{"formula": "monoclinic Al5 Ni2", "sg": "No. 15", "case": "(001) slab, 9.9 Å thick", "xc": "HSE03", "workfunction [eV]": 4.5}
{"formula": "tetragonal Hf1 Ni2 Si2", "sg": "No. 129", "case": "(100) slab, 5.5 Å thick", "xc": "HISS", "workfunction [eV]": 4.7}
{"formula": "tetragonal Pd8 Sn1", "sg": "No. 139", "case": "(110) slab, 17.6 Å thick", "xc": "vdW-DF-C09", "workfunction [eV]": 5.0}
{"formula": "tetragonal Ag1 Al2 Ni1", "sg": "No. 123", "case": "(110) slab, 12.3 Å thick", "xc": "GGA-PBEsol", "workfunction [eV]": 4.6}
{"formula": "orthorhombic Au3 In5 Sb1", "sg": "No. 44", "case": "(010) slab, 13.9 Å thick", "xc": "WC", "workfunction [eV]": 4.2}
{"formula": "trigonal Cu2 La1 Sb2 Sr1", "sg": "No. 164", "case": "(11-20) slab, 6.6 Å thick", "xc": "r2SCAN+SOC", "workfunction [eV]": 3.3}
{"formula": "Al3 Cu1 Ru2", "case": "(010) film, approx. thickness: 12 Å, orientation: {110} (parent cubic basis), substitution: Ir for outermost Ru", "xc": "rMS-RPBEl", "workfunction [eV]": 4.6}
{"formula": "tetragonal Nb2 Rh1", "sg": "No. 140", "case": "(100) slab, 6.2 Å thick", "xc": "HSE06 hybrid DFT", "workfunction [eV]": 3.7}
{"formula": "orthorhombic Co1 Pt5", "sg": "No. 65", "case": "(010) slab, 11.6 Å thick", "xc": "r2SCAN meta-GGA", "workfunction [eV]": 5.4}
{"formula": "Al4Si", "sg": "I4/m", "case": "(101) surface, 13.5 Å film", "xc": "DFT-LDA", "workfunction [eV]": 4.3}
{"formula": "Y3RhGa3Sn2", "case": "(10-10) film, about 12 Å thick (on the ordered crystal's own axes), with Ge for the outermost Sn", "xc": "SG4", "workfunction [eV]": 3.1}
{"formula": "rhombohedral P4 Sn3", "sg": "No. 166", "case": "(11-20) slab, 10.2 Å thick", "xc": "AM05", "workfunction [eV]": 4.4}